- isolated neutral Fe–Ru atom pair, collision treated classically, repulsive wall only, lowest state found, as a function of relative translational energy: scalar-relativistic MP2 (remark: not checked against measurements; less sure, as one determinant describes the pair poorly; far from CCSD(T), as second order isn't enough) momentum transfer cross-section σmt at a collision energy of 100 eV 3.58 Å², momentum transfer cross-section σmt at a collision energy of 300 eV 2.36 Å², momentum transfer cross-section σmt at a collision energy of 1000 eV 1.36 Å², momentum transfer cross-section σmt at a collision energy of 3000 eV 0.731 Å²
- reaction of the H2PO4⁻ anion with Ga(OH)2(H2O)–OGa(OH)2(H2O) (model compound for Ga2O3) that cleaves the Ga–O linkage in water, 3 additional explicit water molecules, 1 M etchant, pathway in which the metal first binds the incoming group: PBE0-D3(BJ)/SMD//B3LYP-D4 (remark: this method missed its lab check; the change with temperature is unreliable; the metal has fewer neighbors than in many solids, so may react far more easily than its film; the metal may hold too few waters; ωB97M-V's barriers on metals are below measured ones; forms with a further bridge, which can be much lower, were left out) log10 k (Eyring, per bond, k in s⁻¹, 80 °C, 1 M etchant) 8.4, log10 k (Eyring, per bond, k in s⁻¹, 160 °C, 1 M etchant) 9.1